Ca substituting for Cu in CuSiO3 (space group Pmma) (1 in 8) was studied in SevenNet-l3i5+D3(BJ) (machine-learned potential) (remark: not the ground state), where its substitution energy equals -5.3 eV. Substitutional Pt on the Hf site (Pt_Hf) (site 2 of 3) in monoclinic ordered Hf0.75Zr0.25S1.75Se0.25 (space group Pm) (substitution level 1/6) was studied in rVV10, where its substitution energy equals 4.6 eV. Within PBEsol, substitutional Zn on the Pd site (Zn_Pd) (next to 10 Pd and 2 V) in tetragonal VPd8 (space group I4/mmm) (substitution level 1/24) is found to have a substitution energy of -1.0 eV. Ge substituting for In in Ti2Ir2Co2ZnIn (space group P-4m2) (1 in 4) was studied in r2SCAN, where its substitution energy equals -0.8 eV. Within PBEsol, Au substituting for Sn in L12 Pt3Sn (space group Pm-3m) (1 in 8) is found to have a substitution energy of 1.8 eV. Substitutional Na on the Nb site (Na_Nb) (8-fold site) in hexagonal pentaniobium trisilicide (substitution level 1/20) was studied in r²SCAN+rVV10, where its substitution energy equals 3.1 eV. Within MS-PBEl, Pt substituting for Co in CoAl11 (space group P-3m1) (1 in 4) (remark: doubtful: it includes the strain energy of another functional's geometry) is found to have a substitution energy of -1.6 eV. Within HSE06, substitutional Ca on the La site (Ca_La) (14-fold site) in hexagonal La5AgPb3 (space group P6_3/mcm) (substitution level 1/20) is found to have a substitution energy of 0.1 eV. Substitutional Br on the O site (Br_O) in pyrite-type magnesium peroxide (substitution level 1/32) was studied in PBEsol, where its substitution energy equals 3.6 eV. Substitutional Lu on the Y site (Lu_Y) (8-fold site) in hexagonal Y5Ge3O (space group P6_3/mcm) (substitution level 1/20) was studied in PBEsol, where its substitution energy equals 0.0 eV. Substitutional Sr on the Ca site (Sr_Ca) in hexagonal CaNi3Al2 (space group P6/mmm) (substitution level 1/6) was studied in r2SCAN, where its substitution energy equals 0.6 eV. Substitutional As on the Si site (As_Si) (8-fold site) in hexagonal BaPd6Si4 (space group P-6m2) (substitution level 1/12) was studied in BEEF-vdW, where its substitution energy equals 0.4 eV. Within r2SCAN, substitutional Au on the Cu site (Au_Cu) (next to 2 Ag, 6 Cu and 4 Pd) in tetragonal Pd2AgCu5 (space group I4/mmm) (substitution level 1/20) is found to have a substitution energy of 0.0 eV. Lu substituting for Pd in PdSe2 (space group Pa-3) (1 in 8) was studied in MACE-MPA-0 (machine-learned potential), where its substitution energy equals -2.5 eV. Within PBEsol, substitutional B on the C site (B_C) (next to 3 Hf and 3 Ta) in rhombohedral V2HfTa2C5 (space group R3m) (substitution level 1/20) (remark: doubtful) is found to have a substitution energy of 0.7 eV. Substitutional Mn on the Bi site (Mn_Bi) (5-fold site) in orthorhombic Ba2Ag4Bi3Sb (space group C222) (substitution level 1/9) was studied in LDA (remark: doubtful: it includes the strain energy of another functional's geometry), where its substitution energy equals 2.8 eV. Within r2SCAN, substitutional Nb on the Hf site (Nb_Hf) in cubic HfIrCu4 (space group F-43m) (substitution level 1/4) is found to have a substitution energy of 0.7 eV. Within PET-OMat-S (machine-learned potential), substitutional Ni on the Fe site (Ni_Fe) in orthorhombic FeCoPt2 (space group Cmmm) (substitution level 1/8) is found to have a substitution energy of 0.2 eV. Within r²SCAN+rVV10, substitutional Te on the Se site (Te_Se) in hexagonal ordered ZnS0.75Se0.25 (space group P6_3mc) (substitution level 1/6) is found to have a substitution energy of 1.0 eV. Substitutional Co on the Fe site (Co_Fe) in cubic V6FeIr (space group Pm-3) (substitution level 1/4) was studied in PET-OMat-S (machine-learned potential), where its substitution energy equals 0.0 eV. Within r²SCAN+D3(BJ), O substituting for S (site 2 of 3) in Sc6SeS5 (space group C2/m) (1 in 20) is found to have a substitution energy of -0.5 eV. Substitutional Tl on the Cd site (Tl_Cd) in orthorhombic cadmium orthostannate (substitution level 1/8) was studied in PET-OMat-S (machine-learned potential), where its substitution energy equals 1.4 eV. Ca substituting for Sr in Sr3Rh2Zn (space group R-3c) (1 in 12) was studied in r²SCAN+SOC (remark: doubtful: it includes the strain energy of another functional's geometry), where its substitution energy equals -0.1 eV. Within BEEF-vdW, In substituting for Pd (11-fold site) in Pd5AuAs (space group P4/mmm) (1 in 20) (remark: doubtful: it includes the strain energy of another functional's geometry) is found to have a substitution energy of -0.1 eV. Within r2SCAN, substitutional Ru on the In site (Ru_In) in rock-salt indium monoselenide (substitution level 1/16) (remark: doubtful) is found to have a substitution energy of 0.9 eV. Substitutional Nb on the Ru site (Nb_Ru) in hexagonal Ru2B3 (space group P6_3/mmc) (substitution level 1/16) was studied in BEEF-vdW (remark: doubtful: it includes the strain energy of another functional's geometry), where its substitution energy equals 0.3 eV. Substitutional B on the Ge site (B_Ge) in monoclinic Cu2GeTe3 (copper germanium telluride) (space group Cm) (substitution level 1/5) was studied in optPBE-vdW (remark: doubtful: it includes the strain energy of another functional's geometry), where its substitution energy equals 1.0 eV. Substitutional As on the S site (As_S) (site 3 of 5) in trigonal Hf3S5Te (space group P3m1) (substitution level 1/20) was studied in rVV10, where its substitution energy equals 2.6 eV. Within HSE06, substitutional Nb on the W site (Nb_W) (next to 8 W) in tetragonal TaW3 (space group P4/mmm) (substitution level 1/24) (remark: doubtful: it includes the strain energy of another functional's geometry) is found to have a substitution energy of 0.0 eV. Within PET-MAD-S 1.6 (machine-learned potential), substitutional Sn on the Ga site (Sn_Ga) (4-fold site) in orthorhombic Sr2Rh4ZnGa3 (space group C222) (substitution level 1/9) is found to have a substitution energy of 0.1 eV. Substitutional Mo on the Sb site (Mo_Sb) (site 1 of 3) in trigonal SbTe (space group P-3m1) (substitution level 1/18) was studied in SevenNet-l3i5+D3(BJ) (machine-learned potential), where its substitution energy equals 0.3 eV. Within HSE06+D3(BJ), substitutional As on the S site (As_S) in trigonal ZrSn2S6 (space group P-31m) (substitution level 1/18) (remark: doubtful: it includes the strain energy of another functional's geometry) is found to have a substitution energy of 2.4 eV.